Computed values

AgCuBr2 in P3m1, trigonal (biaxially strained by +0.5% in the (0001) plane) was studied in DFT-PBE, where its harmonic mean of the directional hole effective masses equals 0.534 mₑ, its ΔE vs. the undeformed cell equals 0.142 meV/atom and its half-trace of the in-plane stress tensor (compression negative) equals 0.191 GPa.
Within DFT-PBE, NaRb3H4 in Pmmm (+1% uniaxial strain along [010]) (remark: doubtful) is found to have a harmonic mean of the directional hole effective masses of 0.876 mₑ.
Within DFT-PBEsol, ordered Hf0.75Zr0.25O2 in P-4m2, tetragonal (biaxially strained by +1.6% in the (110) plane) (remark: doubtful) is found to have a harmonic mean of the directional hole effective masses of 1.149 mₑ.
Within GFN1-xTB (tight binding), PbGeSi4N8 in R3m, rhombohedral is found to have a harmonic mean of the directional hole effective masses of 2.953 mₑ.